{"compound": "amorphous In-Ga-Zn oxide (In:Ga:Zn = 10:1:1)", "system": "O atom (neighbours In at 2.13 Å (which has 5 O), In at 2.15 Å (6 O), In at 2.19 Å (5 O), Zn at 2.24 Å (4 O)), defect-free, quenched sample 2, 1 eV broadening, energy scale calibrated to ZnO's measured peak", "method": "r²SCAN with half a core hole", "remark": "not checked against measurements; a learned potential made the glass", "O K-edge absorption cross section at the 1st of 3 peaks [Mb]": 1.31, "O K-edge absorption cross section at the 2nd of 3 peaks [Mb]": 0.87, "maximum cross-section of the 3rd of 3 peaks in the O K-edge absorption spectrum [Mb]": 0.44}